According to r²SCAN+rVV10, a single Ru adatom on the Cu(111) surface whose outermost layer is one-quarter Mn (remark: not checked against measurements; functionals disagree on its spin; the added element's arrangement is assumed) has a ΔE_hop, easy direction of 0.347 eV and an Ea for exchange with a surface atom of 0.755 eV.

At the hybrid DFT (HSE06) level, O replacing one Se atom in an isolated Janus MoSSe monolayer of 2H type (remark: such sites, shapes and spins missed their lab check) shows a net spin magnetic moment (q = 0) of 0.0 μ_B, a nearest-neighbour O–Mo distance in charge state 0 of 2.04 Å and a Bader charge of the O atom in charge state 0 of -1.10 e.

At the HSE06 ΔSCF on r²SCAN+rVV10 geometries level, a surface O atom (bonded to H and 2 Al, and to Al of the adsorbate; level with the adsorbate-free surface's top heavy atom; one of 2 alike) beside the adsorbed product of the step O-H* + AlMe2Cl → O-AlMeCl* + CH4 on hydroxylated α-Al₂O₃(0001) surface with 15.3 bridging OH groups per nm² (coverage = 0.73/nm2) (remark: its lab check passed, but had no case like this; the product may have lower forms) shows an O 1s binding energy (referenced to the vacuum level of the adsorbate-free surface, calibrated to one measured line) of 536.38 eV and an O 1s CLS relative to the substrate component of 2.23 eV.

At the r²SCAN + Kubo-Greenwood on PBEsol geometries level, randomly distributed substitutional Al on Mo sites in AlMo₃ [Pm3̄n, cubic] (3.1 defects per 100 lattice sites, i.e. 4% of the Mo sublattice, static lattice, directionally averaged) (remark: not checked against measurements) shows a residual electrical resistivity of 104 uOhm cm and a residual resistivity per unit defect concentration of 33 μΩ cm per % of sites.

According to rev-vdW-DF2, the reaction MoCl4* → MoCl3* + Cl* on Mo(111) (remark: it probably has a faster way to split; the saddle is mainly another motion than the bond's breaking; further bonds break past the saddle) has a Mo-Cl bond length in the transition state (breaking bond) of 2.63 Å, an imaginary frequency of the transition state (magnitude, rigid slab) of 32 cm⁻¹, a transition-state net Bader charge of the adsorbate of -1.53 e and a zero-point energy correction to the forward activation energy of -0.01 eV.

According to B2GP-PLYP-D3(BJ)//ωB97X-D3(BJ), gaseous RuBr4⁻ (quartet, anion of: ruthenium tetrabromide) (remark: a ground state's spin is unsure) has a sextet–quartet electronic energy gap, E(sextet) − E(quartet) of 0.01 eV and an electronic energy of the doublet relative to the quartet of 0.24 eV.

According to HSE06 at r²SCAN's lattice, B on Si's site in diamond cubic Si [Fd-3m] (charge -1, Td symmetry, local vibrational mode: the only one, 3-fold degenerate) has a vibrational wavenumber in the harmonic approximation using a cell with 64 sites and a single k point of 629 cm⁻¹.

At the DFT-PBEsol level, rutile-type TiO₂ with 2 substitutional Ga on the Ti sublattice and 1 vacancy on the O sublattice per 8-formula-unit cell (coherent (110) epitaxy on IrO₂, most stable of the configurations tested, P1, ideal rutile setting with a ≤ b, single-domain state at 0 K, strain held fixed) (remark: the same calculation in r2SCAN+rVV10 missed its lab check; for one orientation of the dopants; the cell is polar, so this may be a frozen ferroelectric's response; undoped rutile TiO2 comes out much too soft) shows a lowest principal static dielectric constant of 43.3, a second-largest principal static dielectric constant of 75.8 and a maximum principal static relative permittivity of 118.

According to DFT (r2SCAN), Al [Fm3̄m, cubic] ([110] compression with full transverse and shear relaxation) has a transverse strain perpendicular to the loading direction and to [001] at 0.8% compressive strain of 0.2 %, a transverse strain perpendicular to the loading direction and to [001] at 2% compressive strain of 0.5 %, a transverse strain perpendicular to the loading direction and to [001] at 4% compressive strain of 1.0 %, a transverse strain perpendicular to the loading direction and to [001] at 6% compressive strain of 1.5 %, a transverse strain perpendicular to the loading direction and to [001] at 8% compressive strain of 2.1 % and a transverse strain perpendicular to the loading direction and to [001] at 10% compressive strain of 2.5 %.

According to B2GP-PLYP-D3(BJ)//ωB97X-D3(BJ), the gas-phase dissociative electron attachment e⁻ + SiMeCl2 → SiMeCl⁻ + Cl (remark: not checked against measurements) has a reaction threshold energy from thermochemistry at 0 K of 2.56 eV.

At the PBE0-D3(BJ) level, the gas-phase reaction AlHI2 → AlI2 + H shows a reactant Al-H distance to the leaving group of 1.568 Å, a sum of Wiberg-Mayer bond orders to the leaving ligand of 0.88, a reciprocal of the compliance constant of the bond that breaks of 224 N/m, a q_Bader(LG), reactant (LG = leaving group) of -0.69 e and a De (frozen fragment geometries) of 327 kJ/mol.

At the DFT (r2SCAN) level, interstitial Na in zinc-blende CdS [F-43m] shows a Bader charge on Na for defect charge state q = +1 of 0.82 e.

According to transition-state theory on RPBE with PBEsol's prefactor, a single Pd adatom on Pd(111) (remark: the same calculation in r2SCAN+rVV10 missed its lab check on barriers; the slab's magnetism may be an artefact; only a scale, as the barrier is under 3 kT) has a per-path rate constant for hopping in the lowest-barrier direction at 250 °C of 2e+11 s⁻¹ and a per-path rate constant for hopping in the lowest-barrier direction at 400 °C of 3.3e+11 s⁻¹.

At the hybrid DFT (HSE06) level, a vacancy of O in monoclinic ZrO2 [P21/c] (charge -1, spin 1/2, on the O site with 4 Zr at a mean 2.21 Å, about C1 symmetry, nucleus: Zr with 6 O at 2.03 to 2.32 Å, 3.31 Å from the atom with the most spin) (remark: hardly checked against measurements for such a metal; the orbital term is left out, and may be large; the isotropic part lacks core polarization) shows an anisotropic component (A∥ − A_iso)/2 of the ⁹¹Zr hyperfine tensor of 3.50 MHz.

According to RPBE on r²SCAN geometries, slip by 1/2[11̄0] on the (111) plane in ScAl₃ [Pm3̄m, cubic] (interplanar spacing at the slip plane 2.34 Å, 2% biaxial tensile strain in the slip plane) (remark: not checked against measurements) has an unstable stacking energy, atoms relaxed laterally as well as along the fault normal of 587 mJ/m².

At the HSE06 ΔSCF on r²SCAN+rVV10 geometries level, a surface Hf atom (bonded to 6 O, and to O of the adsorbate; 0.8 Å below the adsorbate-free surface's top heavy atom; one of 2 alike) beside reacted H2O2 (split into HO2 (on Hf) and H (on O)) on clean (1̄11) face of HfO₂ in the monoclinic phase (coverage = 0.76/nm2) (remark: its lab check passed, but had no case like this; its calibration, in a metal, may not carry over; other products may be lower; less sure for a transition metal in a compound) shows a Hf 4f7/2 binding energy (referenced to the vacuum level of the adsorbate-free surface, calibrated to one measured line) of 21.49 eV.

According to r²SCAN-D4//ωB97X-D3(BJ), the gas-phase dissociation GaH2Et → GaH2 + C2H5 (remark: not checked against measurements) has a BDE(0 K) of 2.74 eV.

At the rev-vdW-DF2 level, Hhfac adsorbed on Ir(111) (Hhfac: hexafluoroacetylacetone (enol)) shows a zero-point energy change on adsorption (ΔZPE) of -0.01 eV, a net charge of the adsorbed species by Bader analysis of -0.72 e, a ΔΦ upon adsorption (1 adsorbate per 1.61 nm²) of 0.07 eV and a harmonic ν_max of the adsorbate of 3053 cm⁻¹.

According to harmonic transition-state theory on RPBE//rev-vdW-DF2, the reaction H2O* → OH* + H* on Si-terminated tetragonal MoSi2(112) precovered with 12.1 O per nm² (1.24 nm² cell) (remark: the layer has a lower arrangement that the search missed; the surface itself rearranges; may include a further rebuilding of the surface; any barrier to entering the layer is left out) has a decadic logarithm of the reactive sticking coefficient at 300 °C in the absence of blocking by the layer of -3.5.

According to PBE0-D3(BJ)//ωB97X-D3(BJ), the gas-phase ion-pair formation e⁻ + ZrCpH3 → ZrH3⁺ + Cp⁻ + e⁻ (remark: not checked against measurements) has a reaction threshold energy from thermochemistry at 0 K of 10.35 eV.

At the PBE0-D3(BJ)/SMD//B3LYP-D4 level, the aqueous cleavage of the Si-Ge bond of SiH2(GeH3)-GeH3 (a cluster model of SiGe) by F⁻ with NH4⁺ (3 further explicit waters, etchant at 1 mol/L, its parts already together, direct path with no adduct) (remark: this method missed its lab check; rough, as its top isn't a saddle; a lower path may exist; ωB97M-V's barriers for Ge and SiGe are far above those from measured etch rates) shows a largest free energy barrier at 25 °C measured from the reactants or any preceding minimum of 106.5 kJ/mol and a common logarithm of the transition-state theory (TST) rate per bond per second with 1 molar pre-associated etchant at 25 °C of -5.9.

At the ωB97M-V//r²SCAN+rVV10 level, the reaction In* + 3 F* + 3 Si(CH3)3(OCH3)(g) → In vacancy + In(OCH3)3(g) + 3 SiF(CH3)3(g) at a top In atom (originally bonded to 6 F) on InF₃(011̄2) (lateral cell area of 1.17 nm²) (remark: r2SCAN+rVV10 missed its lab check on which materials etch) shows a total reaction energy per atom removed of 4.42 eV.

According to transition-state theory on r²SCAN+rVV10, the reaction [C4H9S]* + Ru(EtCp)2 → EtCp* + [C4H9S]Ru(EtCp) (Ru(EtCp)2 = bis(ethylcyclopentadienyl)ruthenium) at a full inhibitor layer of butanethiol (bound by BuSH + OH* → C4H9S* + H2O; 5.7 per nm²) on wurtzite CoO(0001) with 5.7 bridging OH per nm² (a model of cobalt's native oxide) (1.40 nm² cell, gas at 10 Pa) (remark: not checked against measurements; a structure isn't fully relaxed; from a constrained structure, not a true saddle; with estimated vibrations) has a lg(A/s⁻¹) for the forward reaction of the adsorbed reactant, T = 250 °C of 13.2 and a log10 of the rate constant from the adsorbed state in s⁻¹ at 250 °C of -79.0.

According to DFT (r2SCAN), an O atom (bonded to 3 In and 1 Ga; 2.97 Å from the defect) at interstitial H (charge -1; as H on metal; nearest metals In at 1.7 Å, In at 2.4 Å, In at 3.1 Å, Zn at 3.3 Å and Zn at 3.6 Å) in a-InGaZnO (In:Ga:Zn = 4:2:3) (remark: such values missed their lab check; a learned potential made the glass; usually not the lowest form at this charge; the sign means little, as η is near 1) has a ¹⁷O quadrupole coupling C_Q (eQV_zz/h) of 2.11 MHz and a ηQ of 0.97.

According to LAK on r²SCAN geometries, an O atom (neighbours Zn at 1.89 Å (which has 4 O), Zn at 2.02 Å (4 O), In at 2.15 Å (5 O), In at 2.17 Å (6 O); 2.45 Å from the defect) at interstitial H (charge 0; as H on metal; nearest metals Zn at 1.7 Å, Zn at 2.3 Å, Zn at 2.9 Å, Ga at 3.1 Å and In at 3.4 Å) in low-density a-InGaZnO₄ (ρ = 5.24 g/cm³) (remark: a learned potential made the glass; this form is never the stable one in HSE06) has an atomic s spin population ρs in the PAW sphere of 0.006 electrons and a p-orbital spin population in the atom's PAW sphere of 0.070 electrons.

According to scalar-relativistic r²SCAN, an isolated Ba⁰–Au⁰ atom pair (zero of energy at infinitely separated atoms, lowest electronic state obtained) (remark: not checked against measurements) has a two-body interaction energy at 0.4 Å separation of 9198.5 eV, a two-body interaction energy at 0.45 Å separation of 6440.5 eV, a two-body interaction energy at 0.5 Å separation of 4664.1 eV, a two-body interaction energy at 0.6 Å separation of 2593.5 eV, a two-body interaction energy at 0.7 Å separation of 1495.9 eV and a two-body interaction energy at 0.8 Å separation of 905.4 eV.

According to DFT (r2SCAN), the magnesium-sulfur pair (MgSi–SO) in α-quartz SiO₂ (charge 0, atom: O with 1 Si at 1.68 Å, 1 S at 1.74 Å and 1 Mg at 2.06 Å, 1.3 Å from the defect) has an O Bader charge q (ground state) of -1.36 e and an O Bader charge variation ΔQ with respect to the perfect lattice of 0.26 e.

At the r²SCAN ΔSCF on r²SCAN+rVV10 geometries level, a Si atom (bonded to 2 C and 2 N, and to N of the surface) of intact adsorbed SiMe2(NMe2)2 on clean, distorted cubic TaN(100) surface (coverage = 0.65/nm2) (remark: its lab check passed, but had no case like this; the thin slab distorts; the surface is metastable, as it has a lower form; partly dissociated, with a bond stretched by over 18%; the slab is probably too thin, so it may be 0.4 eV off) shows a Si 2p3/2 core-level binding energy relative to EF (calibrated against one experimental peak) of 101.83 eV.

According to DFT (r2SCAN), the Σ33 (714)[11-2] symmetric tilt grain boundary in CsCl-type IrAl (remark: not checked against measurements) has an interfacial work of separation of 3.21 J m-2.

According to rev-vdW-DF2, CH₃CHNCH₃* on Al-terminated RuAl(100) has a zero-point energy change on adsorption (ΔZPE) of 0.01 eV, a net charge of the adsorbed species by Bader analysis of -1.61 e, a ΔΦ upon adsorption (1 adsorbate per 1.07 nm²) of 0.02 eV and a harmonic ν_max of the adsorbate of 2986 cm⁻¹.

According to ωB97M-V/SMD//B3LYP-D4, acid hydrolysis of the Sc–O bond in the Sc₂O₃ cluster model Sc(OH)F(H₂O)-OSc(OH)₂(H₂O) by aqueous H₃O⁺ (microsolvated by 3 additional H2O, c(etchant) = 1 mol/L, bond hydrolysis) (remark: this method missed its lab check; includes the metal's uptake of water; the metal may hold too few waters; forms with a further bridge, which can be much lower, were left out) has a reactant complex (RC) electronic energy relative to infinitely separated reactants of -202.6 kJ/mol, a ΔE‡ for Sc–O cleavage relative to separated reactants of -152.0 kJ/mol and an electronic energy of the product complex relative to the isolated reactants of -154.1 kJ/mol.

At the ωB97M-V/C-PCM//B3LYP-D4 level, H₃PO₄-mediated Si–N bond breaking with H₃O⁺ participation in the Si(NHSiH₃)₂(OH)-NHSiH₃ cluster model of SiN_x in aqueous media (3 additional explicit water molecules, 1 M preassociated etchant, associative pathway) (remark: this method missed its lab check; the change with temperature is unreliable; ωB97M-V's Si-N barriers are far below those from measured etch rates) shows a common logarithm of the transition-state theory (TST) rate per bond per second with 1 molar pre-associated etchant at 80 °C of 4.2 and a common logarithm of the transition-state theory (TST) rate per bond per second with 1 molar pre-associated etchant at 160 °C of 4.0.